{"compound": "BiIn2LaTe4", "space_group": "P2/m", "system": "+3.6% biaxial strain in (001), no Poisson relaxation", "method": "GGA-PBEsol", "remark": "without LO-TO splitting", "highest optical phonon frequency at Γ [cm-1]": 124}
{"compound": "AuRhMg4", "space_group": "P4/mmm", "method": "r2SCAN+SOC", "remark": "doubtful: it includes the strain energy of another functional's geometry", "ΔH_f [eV/atom]": -0.5}
{"compound": "AgRh", "space_group": "Pm-3m", "method": "GGA-PBEsol", "ΔH_f [eV/atom]": 0.5}
{"compound": "Hg2Zn4TeSSe4", "space_group": "C2", "system": "+3.6% shear strain between [100] and [010]", "method": "GGA-PBEsol", "remark": "without LO-TO splitting", "highest optical phonon frequency at Γ [cm-1]": 292}
{"compound": "Sn3PbTeSe3", "space_group": "Amm2", "method": "HSE", "remark": "doubtful: it includes the strain energy of another functional's geometry", "mixing energy relative to PbSn3Te4 and PbSn3Se4 in the Cmmm structure [meV atom⁻¹]": 1.771}
{"compound": "Ta5Pd2", "space_group": "I4/mmm", "method": "GGA-PBEsol", "ΔH_f [eV/atom]": -0.2}
{"compound": "BiSbOS2", "space_group": "P4/nmm", "system": "+3% biaxial strain in (001), no Poisson relaxation", "method": "HISS+SOC", "theoretical electronic band gap [eV]": 0.7}
{"compound": "Ga2Li2ScCa", "space_group": "P-3m1", "system": "+4.5% biaxial strain in (0001), no Poisson relaxation", "method": "HSE", "theoretical electronic band gap [eV]": 0.0}